DFT results

PBE gives ordered Hf$_{0.5}$Ti$_{0.5}$O$_2$ (P-4m2, tetragonal) (remark: doubtful) an effective mass of electrons of 1.06 m_0.
r2SCAN+D3(BJ) predicts that an ultrathin sheet of tin disulfide (two layers, parallel, S over a deeper S) has an ionization potential (IP) of 7.1 eV.
HSE06 gives an ultrathin sheet of NiClBr (two layers, turned 180°, Cl over Ni) (remark: doubtful) an ionization potential (IP) of 6.8 eV.
PET-MAD-S 1.6 (machine-learned potential) predicts that ordered Hf$_{0.5}$Ti$_{0.5}$Ge (Amm2, orthorhombic) has a V/N of 17 Å³ per atom.
PBE+D3(BJ) gives Mo$_4$S$_2$Se$_5$Te (P3m1, trigonal) a V/N of 20 Å³ per atom.
HSE06 predicts that an ultrathin sheet of ordered In$_{0.5}$Ga$_{0.5}$S (two layers, parallel, S over In) (remark: doubtful) has an ionization potential (IP) of 6.8 eV.
MACE-MPA-0+D3(BJ) (machine-learned potential) gives MoSeTe (P-6m2, hexagonal) a polycrystalline shear modulus in the Voigt-Reuss-Hill approximation of 26.38 GPa, an E$_{VRH}$ of 66.94 GPa, an elastic tensor component C$_{11}$ of 134.0 GPa, an elastic tensor component C$_{12}$ of 33.78 GPa, an elastic tensor component C$_{13}$ of 19.25 GPa and an elastic tensor component C$_{33}$ of 59.70 GPa.
PBEsol predicts that LiAg (R-3m, rhombohedral) (2 + 2 superlattice) has a density of states within about 0.4 eV of the Fermi energy of 0.319 states/eV per atom, a direction-averaged ω$_p$ of 7.149 eV, an in-plane Drude plasma frequency of 7.943 eV, a free-carrier plasma energy in the c direction of 5.213 eV, a direction-averaged ρλ of 9.929 10⁻¹⁶ Ω m² and a resistivity–mean free path product in the basal plane of 8.127 10⁻¹⁶ Ω m².
PBE+D3(BJ) gives an ultrathin sheet of ordered AlSe$_{0.5}$S$_{0.5}$ (two layers, parallel, Se over Al) (remark: doubtful) an ionization potential (IP) of 5.8 eV.
r2SCAN gives FePdNi$_2$ (P4/mmm, tetragonal) a theoretical bandgap energy of 0.0 eV.
LDA predicts that an ultrathin sheet of niobium diselenide (two layers, turned 180°, Se over Se) has a WF of 5.8 eV.
WC gives InAlN2 (Cm) a theoretical bandgap energy of 1.2 eV. In experiments on Al0.5In0.5N (alloy, wurtzite, P63mc), the optical gap is 2.56 eV (film, sputtered on sapphire, degenerate n-type 10^20-10^21 cm-3, Burstein-Moss shifted).
PBE+D3(BJ) gives an ultrathin sheet of gallium selenide (two layers, turned 180°, Se over Ga) an ionization potential (IP) of 5.5 eV.
r2SCAN predicts that TaNbCN (P3m1, trigonal) (4 + 4 superlattice) (remark: doubtful: it includes the strain energy of another functional's geometry) has an enthalpy of formation of -0.9 eV/atom.
PBEsol predicts that HgAlGaS$_4$ (P2, monoclinic) (2 + 2 superlattice) has an effective mass of electrons of 0.21 m_0.
PBE+D3(BJ) predicts that an ultrathin sheet of Sb$_2$Se$_2$Te (two layers, turned 180°, Se over Se) has a binding energy per unit area between the two layers of 0.220 J/m^2.
r2SCAN+rVV10 predicts that an ultrathin sheet of zirconium disulfide (two layers, turned 180°, S over S) has a conduction band minimum below the vacuum level of 5.5 eV.
r2SCAN+rVV10 predicts that vanadium diselenide (P-3m1, trigonal) (remark: not the ground state; doubtful: it includes the strain energy of another functional's geometry) has an enthalpy of formation of -0.8 eV/atom.
PBE predicts that an ultrathin sheet of MoSSe (two layers, parallel, Se over a hollow) (remark: doubtful) has an ionization potential (IP) of 5.8 eV.
r2SCAN+D3(BJ) gives an ultrathin sheet of zinc indium sulfide (remark: doubtful) a WF of 6.8 eV.
revTPSS gives In$_3$AlPNSb$_2$ (Pmm2, orthorhombic) (1 + 1 superlattice) a density of states within about 0.4 eV of the Fermi energy of 0.280 states/eV per atom.
LDA predicts that an ultrathin sheet of vanadium disulfide has a total magnetic moment per atom of 0.0 Bohr magnetons per atom.
PBE predicts that tantalum diphosphide (C2/m, monoclinic) has a V/N of 16 Å³ per atom.
r2SCAN+rVV10 gives orthorhombic silicon disulfide (Ibam, orthorhombic) a theoretical bandgap energy of 3.1 eV.